DFT results

wurtzite gallium mononitride, Fe interstitial, charge +3, spin 5/2, about C3v symmetry, nucleus: Ga with 4 N at 1.93 to 2.05 Å, 3.99 Å from the atom with the most spin, mean of 3 alike; r2SCAN on HSE06 geometries (remark: the isotropic part lacks core polarization; in a test radical the isotropic part was over 25% off the all-electron value); isotropic ⁶⁹Ga hyperfine coupling a 12.8 MHz; axial ⁶⁹Ga hyperfine coupling b (A∥ = a + 2b) 2.09 MHz
β-gallia (C2/m), C–N defect pair (C_{O}–N_{O}), charge 0, spin 1/2, on the O site with 3 Ga at a mean 1.87 Å and the O site with 3 Ga at a mean 1.87 Å, about Cs symmetry, nucleus: Ga with 3 O at 1.83 to 1.86 Å and 1 C at 2.05 Å, 2.05 Å from the atom with the most spin, mean of 2 alike; DD-PBE0 on HSE06 geometries (remark: this charge is never the stable one; the isotropic part lacks core polarization); isotropic ⁶⁹Ga hyperfine coupling a 410 MHz; axial ⁶⁹Ga hyperfine coupling b (A∥ = a + 2b) 35.2 MHz